At the HSE06-D3(BJ)//r²SCAN+rVV10 with a CCSD(T) cluster correction level, the etch step (*O)3Si(OH) + HF(g) → (*O)2SiF(OH) + *OH (HF breaking the Si-O back bond) on amorphous SiO2 surface with 1.4 free OH/nm² (initial coordination shell of the reacting Si: 4 O at 1.62, 1.63, 1.65 and 1.66 Å, scissile bond 1.66 Å, supercell area 1.45 nm²) (remark: not checked against measurements; one patch of a glass that a learned potential made; one site of one small amorphous model; the surface is metastable, as it has a lower form) shows an adsorption energy before reaction (negative if bound) of -0.38 eV.
According to HSE06-D3(BJ)//r²SCAN+rVV10, the reaction B2H6(g) → BH3* + BH3(g) (dissociative adsorption) at two neighbouring rebonded atoms at a step's foot (bare Si and bare Si) on otherwise H-terminated Si(001)-(2×1) with rebonded SB steps (4.73 nm² surface cell) (remark: not checked against measurements) has an adsorption energy before reaction (negative if bound) of -0.29 eV.
According to r²SCAN+rVV10, the etch step Br2(g) → Br (on a further Ge) + Br (on the site's own Ge), with the surface's Ge-Ge and Ge-Ge (the named bond) parted (the first reaction of Br2 near the Ge-Ge back bond of (*Ge)2GeF2; once the site has reacted with 1 F2) on Ge(111) with one F on each top Ge atom (1.25 nm² surface cell) (remark: not checked against measurements; an adsorbed atom starts beneath the surface) has an adsorption energy before reaction (negative if bound) of -0.31 eV and a reaction energy (from the separated reactants to the product) of -0.84 eV.